Computed values

Crystal & Space group & Method & Density of states N(E) averaged over approximately E_F ± 0.4 eV [states/eV per atom] & DOS spin polarization near E_F [%] & max. atomic spin moment m_s [μ_B] \\
\hline
orthorhombic Pd3NiZn2 intermetallic & #65 & DFT-HSE06 & 0.233 & -1.98 & 1.032 \\